crystal & space group & theory & shear elastic modulus [GPa] & Young's modulus (Y) [GPa] & Poisson's ratio ν & mass density [g cm⁻³] & bulk modulus under hydrostatic loading [GPa] & universal anisotropy index A^U \\
\hline
Zr$_{3}$Lu$_{4}$O$_{12}$ & P$\bar{1}$, no. 2 & DFT-r2SCAN & 81.7 & 212 & 0.30 & 8.00 & 174 & 0.43 \\
Zr3PdPt2In2Ga & Amm2 & DFT-r2SCAN & 66.9 & 175 & 0.30 & 10.5 & 148 & 0.43 \\
Al$_{7}$AgBa$_{2}$ & P$\bar{4}$m2, no. 115 & DFT-r2SCAN & 32.0 & 80.4 & 0.26 & 4.02 & 54.6 & 0.22 \\
Mg2FeIrO6 & R3 & r2SCAN+U & 85.6 & 222 & 0.30 & 6.32 & 181 & 0.07 \\
La2O2(CO3) & Cmcm & DFT-r2SCAN & 44.6 & 118 & 0.33 & 5.33 & 113 & 0.71 \\
ScLa$_{3}$O$_{6}$ & Cmc2$_{1}$, no. 36 & DFT-r2SCAN & 46.4 & 123 & 0.32 & 5.68 & 116 & 0.38 \\
C$_{7}$H$_{6}$AgF$_{3}$N$_{2}$O$_{2}$ & P$\bar{1}$, no. 2 & r2SCAN+rVV10 & 7.5 & 20.1 & 0.34 & 2.45 & 19.9 & 1.8 \\
CrAl$_{2}$GaS$_{6}$ & C2/c, no. 15 & DFT-r2SCAN & 43.5 & 111 & 0.28 & 3.21 & 83.6 & 0.57 \\